First-principles data

At the HSE06 level, orthorhombic TlBi2O4Br (space group Pba2) shows a theoretical smallest direct gap of 1.20 eV.
According to r²SCAN+U, orthorhombic Ba2LaNiO5 (space group Ima2) has a mean atomic volume of 16.1 Å3/atom.
According to PBE, MgMoTeO6 (space group P21212) has a mass density of 4.44 g/cm3, a ΔE vs. competing phases of 15 meV per atom and a crystal binding energy relative to isolated atoms of 5.08 eV per atom.
At the r2SCAN level, orthorhombic Mg2BeSe3 (space group Imm2) shows a net magnetization of 0.00 μB/atom.
According to DD-r²SCANH with spin-orbit coupling, orthorhombic Rb2O2 (space group Immm) has a theoretical band-gap energy of 5.55 eV.
According to r2SCAN, tetragonal YRhGe3 (space group I4mm) has a mass density of 7.21 g/cm3, a crystal binding energy relative to isolated atoms of 4.89 eV per atom and a total DOS at the Fermi energy of 0.277 per eV per atom.
At the LDA level, LaPt2Si (space group Cmcm) (compare: mixture) shows a volume V calculated within the local density approximation (LDA) of 19.05 Å3/atom and an E_f (LDA) of -1.151 eV per atom.
At the HSE06 level, orthorhombic BaLaCuTeSe2 (space group Cmcm) shows a formation energy of -1.74 eV per atom.
At the r²SCAN with spin-orbit coupling level, Cs2PbF6 (space group P-3m1) shows a r2SCAN spin splitting at the valence band maximum of 0.000 meV, a valence-band-edge Rashba constant calculated with r²SCAN of 0.00 eV Å, a r²SCAN spin-splitting energy ΔE at the CBM of 0.000 meV, an αR (CBM, r2SCAN) of 0.00 eV Å and a ΔE_valley (VBM, r2SCAN) of 0.000 meV.
At the r2SCAN level, Co6H (space group C2/m) shows a highest magnetic moment on any atom of 1.97 μ_B, a μ_0M_s of 1.89 T, a modulus of the electron spin polarization P(EF) of 63 % and an energy advantage of parallel spin alignment over the best alternative arrangement of 54 meV per magnetic atom.
As measured, V2AlC (P63/mmc) has a density of 4.81 g/cm³ (polycrystal). At the r2SCAN level, V2AlC MAX phase shows a mass density of 4.95 g/cm3, a ΔE vs. competing phases of -43 meV per atom, a crystal binding energy relative to isolated atoms of 5.73 eV per atom and a total DOS at the Fermi energy of 0.59 per eV per atom.
At the r2SCAN level, monoclinic IrOF3 (space group Cc) shows a formation energy of -1.41 eV per atom.
At the PBE level, orthorhombic EuIBr (space group Pnma) shows a formation energy of -1.82 eV per atom.
According to r2SCAN, CsNdRu4As4 (space group P4/mmm) has a mean atomic volume of 21.6 Å3/atom.
At the r²SCAN+rVV10 level, trigonal Ni2Te (space group P-3m1) shows a mass density of 7.99 g/cm3, a crystal binding energy relative to isolated atoms of 4.23 eV per atom and a total DOS at the Fermi energy of 0.604 per eV per atom.
At the r²SCAN+U level, triclinic Pr8Mn7O24 (space group P-1) shows a mean atomic volume of 11.9 Å3/atom.